{"formula": "vitreous Si2N2O", "case": "reaction Si-N + NH3 → Si-NH2 + H-N of one molecule with one Si-N bond, at one 1.72 Å bond picked as typical, with the attacked Si bonded to 4 N, and the leaving N to 3 Si at angles of 118° and 128° to the bond, at the transition state", "xc": "r²SCAN+rVV10", "remark": "a learned potential made the glass; the attacked bond doesn't fully break", "Bader charge of the attacked Si [e]": 3.12, "Bader charge of the leaving N [e]": -2.15, "Bader charge of the molecule's N [e]": -1.57, "Bader charge of the transferred H [e]": 0.47}
{"formula": "hydrogenated amorphous silicon carbonitride (a-SiCN:H, 39 at.% H, Si36N22C28H54 cell)", "case": "reaction Si-CH3 + HF → Si-F + CH4 of one molecule with one Si-CH3 bond, at one 1.85 Å bond picked for a low product, with the attacked Si bonded to 2 N and 2 C, and the leaving C to 3 H and 1 Si at angles of 108°, 110° and 114° to the bond, with the molecule beside it, before it reacts", "xc": "r²SCAN+rVV10", "remark": "the glass is a bond-switching model", "Bader charge of the attacked Si [e]": 2.95, "Bader charge of the leaving C [e]": -0.76, "Bader charge of the molecule's F [e]": -0.80, "Bader charge of the transferred H [e]": 0.71}
{"formula": "Si30C10O55H30 model of organosilicate glass (SiCOH) with a methyl-to-silicon ratio of 1:3", "case": "reaction Si-O + H2O → Si-OH + H-O of one molecule with one Si-O bond, at one 1.63 Å bond picked for a low product, with the attacked Si bonded to 3 O and 1 C, and the leaving O to 2 Si at an angle of 151° to the bond, at the transition state", "xc": "r²SCAN+rVV10", "remark": "the glass is a bond-switching model", "Bader charge of the attacked Si [e]": 3.14, "Bader charge of the leaving O [e]": -1.55, "Bader charge of the molecule's O [e]": -1.41, "Bader charge of the transferred H [e]": 0.65}
{"formula": "porous OSG low-k dielectric (SiCOH) with Si:CH3 = 3:2 (represented by Si27C18O45H54)", "case": "reaction Si-O + H2O → Si-OH + H-O of one molecule with one Si-O bond, at one 1.62 Å bond picked as typical, with the attacked Si bonded to 3 O and 1 C, and the leaving O to 2 Si at an angle of 141° to the bond, before the molecule comes", "xc": "r²SCAN+rVV10", "remark": "the glass is a bond-switching model", "Bader charge of the attacked Si [e]": 3.15, "Bader charge of the leaving O [e]": -1.64}
{"formula": "a-SiBCN (8 at.% H, Si28B24N54C8H10 supercell)", "case": "reaction Si-N + H2O → Si-OH + H-N of one molecule with one Si-N bond, at one 1.72 Å bond picked as typical, with the attacked Si bonded to 3 N and 1 C, and the leaving N to 1 B and 2 Si at angles of 108° and 117° to the bond, before the molecule comes", "xc": "r²SCAN+rVV10", "remark": "the glass is a bond-switching model", "Bader charge of the attacked Si [e]": 3.02, "Bader charge of the leaving N [e]": -2.30}
{"formula": "F-doped silicon oxide (SiOF) with 7 at.% F (amorphous Si36F8O68 model)", "case": "reaction Si-O + H2 → Si-H + H-O of one molecule with one Si-O bond, at one 1.62 Å bond picked for a low transition state, with the attacked Si bonded to 1 F and 3 O, and the leaving O to 2 Si at an angle of 122° to the bond, before the molecule comes", "xc": "r²SCAN+rVV10", "remark": "the glass is a bond-switching model", "Bader charge of the attacked Si [e]": 3.27, "Bader charge of the leaving O [e]": -1.62}
{"formula": "PSG with a 1:8 P:Si atomic ratio (modeled as Si32P4O74)", "case": "reaction Si-O + HCl → Si-Cl + H-O of one molecule with one Si-O bond, at one 1.63 Å bond picked as typical, with the attacked Si bonded to 4 O, and the leaving O to 2 Si at an angle of 156° to the bond, in the product", "xc": "r²SCAN+rVV10", "remark": "the glass is a bond-switching model", "Bader charge of the attacked Si [e]": 3.20, "Bader charge of the leaving O [e]": -1.47, "Bader charge of the molecule's Cl [e]": -0.77, "Bader charge of the transferred H [e]": 0.66}
{"formula": "hydrogenated amorphous silicon carbide (a-SiC:H, 42 at.% H, Si40C44H60 cell)", "case": "reaction Si-CH3 + HCl → Si-Cl + CH4 of one molecule with one Si-CH3 bond, at one 1.89 Å bond picked as typical, with the attacked Si bonded to 3 C and 1 Si, and the leaving C to 3 H and 1 Si at angles of 107°, 107° and 119° to the bond, with the molecule beside it, before it reacts", "xc": "r²SCAN+rVV10", "remark": "the glass is a bond-switching model", "Bader charge of the attacked Si [e]": 2.01, "Bader charge of the leaving C [e]": -0.69, "Bader charge of the molecule's Cl [e]": -0.35, "Bader charge of the transferred H [e]": 0.32}
{"formula": "hydrogenated amorphous silicon nitride (a-SiN:H, 20 at.% H, Si44N62H26 supercell)", "case": "reaction Si-N + NH3 → Si-NH2 + H-N of one molecule with one Si-N bond, at one 1.71 Å bond picked as typical, with the attacked Si bonded to 4 N, and the leaving N to 3 Si at angles of 111° and 131° to the bond, with the molecule beside it, before it reacts", "xc": "r²SCAN+rVV10", "remark": "the glass is a bond-switching model", "Bader charge of the attacked Si [e]": 3.10, "Bader charge of the leaving N [e]": -2.32, "Bader charge of the molecule's N [e]": -1.27, "Bader charge of the transferred H [e]": 0.44}
{"formula": "hydrogenated amorphous silicon carbonitride (a-SiCN:H, 21 at.% H, Si46N32C26H28 cell)", "case": "reaction Si-C + H2O → Si-OH + H-C of one molecule with one Si-C bond, at one 1.92 Å bond picked for a low transition state, with the attacked Si bonded to 1 H, 1 N and 2 C, and the leaving C to 1 H and 3 Si at angles of 97°, 112° and 133° to the bond, at the transition state", "xc": "r²SCAN+rVV10", "remark": "the glass is a bond-switching model; other bonds change too", "Bader charge of the attacked Si [e]": 2.94, "Bader charge of the leaving C [e]": -1.96, "Bader charge of the molecule's O [e]": -1.48, "Bader charge of the transferred H [e]": 0.64}
{"formula": "Si22C22O33H66 model of organosilicate glass (SiCOH) with a methyl-to-silicon ratio of 1", "case": "reaction Si-CH3 + NH3 → Si-NH2 + CH4 of one molecule with one Si-CH3 bond, at one 1.84 Å bond picked for a low product, with the attacked Si bonded to 3 O and 1 C, and the leaving C to 3 H and 1 Si at angles of 110°, 112° and 112° to the bond, in the product", "xc": "r²SCAN+rVV10", "remark": "the glass is a bond-switching model", "Bader charge of the attacked Si [e]": 3.22, "Bader charge of the molecule's N [e]": -1.65}
{"formula": "a-SiO2 (normal density, bond-switching model)", "case": "reaction Si-O + H2O → Si-OH + H-O of one molecule with one Si-O bond, at one 1.62 Å bond picked for a low transition state, with the attacked Si bonded to 4 O, and the leaving O to 2 Si at an angle of 122° to the bond, with the molecule beside it, before it reacts", "xc": "r²SCAN+rVV10", "remark": "the glass is a bond-switching model", "Bader charge of the attacked Si [e]": 3.27, "Bader charge of the leaving O [e]": -1.61, "Bader charge of the molecule's O [e]": -1.35, "Bader charge of the transferred H [e]": 0.67}
{"formula": "amorphous SiOCN with 11% H (modelled as Si40O40N18C10H14)", "case": "reaction Si-C + HF → Si-F + H-C of one molecule with one Si-C bond, at one 1.84 Å bond picked for a low transition state, with the attacked Si bonded to 2 O, 1 N and 1 C, and the leaving C to 4 Si at angles of 96°, 103° and 119° to the bond, before the molecule comes", "xc": "r²SCAN+rVV10", "remark": "the glass is a bond-switching model", "Bader charge of the attacked Si [e]": 3.12, "Bader charge of the leaving C [e]": -2.84}